DFT results

r2SCAN ΔSCF on r2SCAN+rVV10 geometries gives a surface O atom (bonded to Zn, and to Mo of the adsorbate; accepting an H bond from O; 0.6 Å above the adsorbate-free surface's top heavy atom) beside intact adsorbed MoO2Cl2 on (0001) face of wurtzite-structure ZnO after hydroxylation, carrying 5.6 OH bridges per nm² (coverage 0.92 per nm²) (remark: its lab check passed, but had no case like this; the slab has an unscreened polarization field; partly dissociated, with a bond stretched by over 18%; a bond of the surface opens) a final-state (screening) part of the O 1s shift (relative to the substrate's own line) of -0.02 eV.